Formula  Symmetry  Case  Functional  Remark  Result  observed
ordered MoS₁.₅Se₀.₅  P3m1  -  PBE+D3(BJ)  -  lattice constant a 3.179 Å; lattice constant c 12.22 Å  -
YCI  -  neutral v(C) in a sheet, calculated in a cell of 24 atoms  GGA-PBEsol  -  density of states within about 0.4 eV of the Fermi level 0.239 states/eV per atom  -
ZrMoN₂  P-6m2  (11-20) surface plane, 7.3 Å thick film  GGA-PBEsol  -  density of states within about 0.2 eV of the Fermi level 0.610 states/eV per atom  -
hexagonal GaTe  -  two-dimensional structure, 2 ML  PBE+D3(BJ)  -  ionization potential 4.88 eV  GaTe (C2/m): ionisation energy 4.95 eV
WTe₂  Pmn2₁  two-dimensional structure, 3 ML  PBE+D3(BJ)  -  density of states within about 0.2 eV of the Fermi level 0.205 states/eV per atom  -
Na3AsSe4  P-421c  (100) surface, 7.4 Å film  GGA-PBE  -  ionization potential 5.75 eV  -
SnO  Pmn2₁  two-dimensional structure, 1-layer slab  PET-OMAD-S+D3(BJ) (machine-learned potential)  -  cleavage energy 0.60 J/m²  -
In2GaAlN4  I-4  neutral In vacancy (site 1 of 2), 32-atom cell, from the pure elements  PET-OMat-S (machine-learned potential)  doubtful: the cell isn't fully relaxed  defect formation energy 5.15 eV  -
ordered Ga₀.₅Al₁.₅BAs₂P  Cm  -  GGA-PBE  -  energy of formation -0.21 eV per atom  -
In2GaAsSb2  Imm2  -  MACE-MPA-0 (machine-learned potential)  -  volume 31.8 Å³ per atom  -
Ge₂SiC  R3m  (11-20) surface plane, 8.8 Å thick film  PET-OMAD-S (machine-learned potential)  -  surface energy 0.86 J/m²  -
ZnSnCTe  R3m  -  revPBE  -  density of states within about 0.2 eV of the Fermi level 0.117 states/eV per atom  -